At the DFT (r2SCAN) level, double perovskite Cs2CuBiCl6 [Fm-3m] shows a shear modulus (Hill average) of 9.63 GPa, a Young's modulus (Hill average) of 26.38 GPa, a Poisson's ratio (Hill average) of 0.370, a longitudinal speed of sound in a polycrystal of 3.290 km/s and a transverse speed of sound in a polycrystal of 1.492 km/s.